Computed values

compound & space group & system & method & remark & ⁸⁹Y isotropic hyperfine coupling constant [MHz] & A$_{dip}$(⁸⁹Y) (A∥ = A$_{iso}$ + 2A_dip) [MHz] \\
\hline
cubic Y$_{2}$O$_{3}$ & Ia$\bar{3}$ & Hf$_\text{Y}$, charge 0, spin 1/2, on the Y site with 6 O at a mean 2.28 Å, about C1 symmetry, nucleus: Y with 6 O at 2.27 to 2.36 Å, 3.82 Å from the atom with the most spin & PBEsol on HSE06 geometries & hardly checked against measurements for such a metal; the orbital term is left out, and may be large; the isotropic part lacks core polarization & -35.5 & -1.23 \\